TASK gives the (010) surface of YbBr2 (Pnnm) (16.9 Å film) (remark: 4f levels left out) a valence band maximum below the vacuum level of 8.0 eV.
r2SCAN meta-GGA predicts that the (110) surface plane of strontium pyroniobate (C2/m) (16.9 Å film) has a valence band maximum below the vacuum level of 6.4 eV.
GGA-PBEsol gives the (11-20) surface plane of In1 K1 O2 (P6_3/mmc) (6.6 Å film) a valence band maximum below the vacuum level of 4.3 eV.
BLYP gives the point defect Hg_In (site 3 of 6) in a sheet of ordered In0.75Ga0.25Te0.125Se0.875 (1 in 12) a valence band maximum below the vacuum level of 5.3 eV.
DFT-LDA gives the (001) surface plane of N3 Sc1 W1 (P2_1/m) (7.5 Å film) a valence band maximum below the vacuum level of 5.7 eV.
HLE17 gives the (100) surface plane of ordered Mg0.5Cd0.5S (P-4m2) (14.2 Å film) a valence band maximum below the vacuum level of 7.5 eV.
GGA-PBEsol gives the (001) surface plane of Ba2 Li3 N4 Ta1 (C2/c) (14.4 Å film) a valence band maximum below the vacuum level of 3.1 eV.
GGA-PBEsol predicts that the (001) surface plane of Bi1 Cl1 F2 (Cmcm) (3.6 Å film) has a valence band maximum below the vacuum level of 8.0 eV.